DFT results

HSE06 on r2SCAN+rVV10 geometries gives Er-doped rocksalt AlN with 33.3% of the cation sites substituted (fully relaxed Al₃₂Er₁₆N₄₈ supercell, one special quasi-random structure) (remark: the same calculation in r2SCAN+rVV10 missed its lab check) a ΔE vs. wurtzite (B4) of 303.3 meV per formula unit.

DFT-LDA gives rs-ZnO with 25 cation% Na and 25 cation% Ga (fully relaxed Zn₂₄Na₁₂Ga₁₂O₄₈ supercell, one special quasi-random structure) (remark: the same calculation in r2SCAN+rVV10 missed its lab check) a ΔE vs. wurtzite (B4) of -32.7 meV per formula unit.

r2SCAN+rVV10 gives Al₀.₆₇Sc₀.₃₃N, layered hexagonal, buckling suppressed by constraint, Ti dopant on 12.5% and compensating V_cation on 4.17% of cation sites (fully relaxed Al₂₄Sc₁₆Ti₆N₄₈ supercell, one special quasi-random structure) (remark: not checked against measurements) a ΔE vs. wurtzite (B4) of 12.1 meV per formula unit.

r2SCAN+rVV10 predicts that scandium-doped AlN, hexagonal BN-like polymorph with planarity enforced, 8.33% cation-site doping (fully relaxed Al₄₄Sc₄N₄₈ supercell, one special quasi-random structure) (remark: not checked against measurements) has a ΔE vs. wurtzite (B4) of 173.9 meV per formula unit.

DFT-LDA gives Al₀.₇₅Sc₀.₂₅N, layered hexagonal, buckling suppressed by constraint, Hf dopant on 6.25% and compensating V_cation on 2.08% of cation sites (fully relaxed Al₃₂Sc₁₂Hf₃N₄₈ supercell, one special quasi-random structure) (remark: not checked against measurements) a ΔE vs. wurtzite (B4) of 41.4 meV per formula unit.

DFT (r2SCAN) gives cubic zinc-blende Al₀.₆₇Sc₀.₃₃N with 8.33% of the cations substituted by La (fully relaxed Al₂₈Sc₁₆La₄N₄₈ supercell, one special quasi-random structure) (remark: not checked against measurements) a ΔE vs. wurtzite (B4) of 118.9 meV per formula unit.

r2SCAN+rVV10 predicts that layered hexagonal AlN (layers constrained to be planar) doped with 18.8% Ca on the cation sublattice and charge-compensated by 6.25% vacancies on the N sublattice (fully relaxed Al₃₉Ca₉N₄₅ supercell, one special quasi-random structure) (remark: not checked against measurements) has a ΔE vs. wurtzite (B4) of 177.8 meV per formula unit.

DFT-LDA gives rock salt GaN with Mg on 4.17% of the cation sites and Zr on 4.17% of the cation sites (stress-free, one quasi-random Ga44Mg2Zr2N48 cell) (remark: the same calculation in r2SCAN+rVV10 missed its lab check) a ΔE vs. wurtzite (B4) of 739.5 meV per formula unit.

DFT-LDA predicts that rs-GaN with 4.17 cation% Zn and 2.08 cation% Nb (fully relaxed Ga₄₅Zn₂NbN₄₈ supercell, one special quasi-random structure) (remark: the same calculation in r2SCAN+rVV10 missed its lab check) has a ΔE vs. wurtzite (B4) of 820.1 meV per formula unit.

DFT (r2SCAN) predicts that zinc blende AlN with La on 25% of the cation sites (stress-free, one quasi-random Al36La12N48 cell) (remark: not checked against measurements) has a ΔE vs. wurtzite (B4) of 100.9 meV per formula unit.

r2SCAN+rVV10 gives indium-doped Al₀.₈₃Sc₀.₁₇N, hexagonal BN-like polymorph with planarity enforced, 12.5% cation-site doping (fully relaxed Al₃₄Sc₈In₆N₄₈ supercell, one special quasi-random structure) (remark: not checked against measurements) a ΔE vs. wurtzite (B4) of 193.6 meV per formula unit.

DFT-LDA gives zinc blende GaN with Sc on 16.7% of the cation sites (stress-free, one quasi-random Ga40Sc8N48 cell) (remark: not checked against measurements) a ΔE vs. wurtzite (B4) of 24.3 meV per formula unit.